HfAu (No. 63), (111) slab by r²SCAN → work function 4.17 eV